Computed values

Q: What does SevenNet-0 (machine-learned potential) give for NiIn₂ in I4/mmm?
A: The elastic constant C11 is 91.02 GPa, the elastic constant C12 is 82.96 GPa, the elastic constant C13 is 59.96 GPa, the elastic constant C33 is 88.22 GPa and the elastic constant C44 is -15.23 GPa.

Task: estimate the SevenNet-l3i5 (machine-learned potential) result for AlYO3 in P3m1.
Answer: E_f -2.98 eV per atom
As measured, AlYO3 (perovskite, Pnma) has a formation enthalpy of -1813.4 kJ/mol (298 K).

Task: estimate the SevenNet-l3i5 (machine-learned potential) result for RuCoNiSi6 in I4mm (remark: without LO-TO splitting).
Answer: highest-frequency Γ mode without LO–TO splitting 392 cm⁻¹

Task: estimate the PBE+D3(BJ) result for W₃SnS₈ in Imm2.
Answer: cell volume per atom 18.7 Å3/atom